- Pb3SnTe4 in C2/m, +1% equibiaxial strain in (001): hybrid DFT (HSE06) calculated smallest direct gap 0.935 eV